Calculated properties

monoclinic Cl5CuRb3 (C2/c) was studied in r2SCAN (remark: the magnetic order is undecided), where its net magnetization equals 0.11 μB/atom. Na2LiSb (F-43m) was studied in r2SCAN+rVV10, where its net magnetization equals 0.00 μB/atom. trigonal Bi2NiPd (P-3m1) was studied in r2SCAN, where its net magnetization equals 0.00 μB/atom. cubic Mg4P4Sn (P-43m) was studied in r2SCAN, where its net magnetization equals 0.00 μB/atom. Experiment gives FeO3V (phase not stated) a saturation moment per atom of 0.03 μB (4.2 K, at 11 kG, weak net moment, vibrating coil magnetometer). Within r2SCAN+U, orthorhombic FeO3V (Cmcm) is found to have a net magnetization of 1.00 μB/atom. trigonal Cs3Cu3Sb2 (P-3m1) was studied in HSEsol, where its net magnetization equals 0.00 μB/atom. rhombohedral F3RbSn (R-3) was studied in r2SCAN+rVV10, where its net magnetization equals 0.00 μB/atom. Within r2SCAN+rVV10, orthorhombic BeLiN (Pnma) is found to have a net magnetization of 0.00 μB/atom.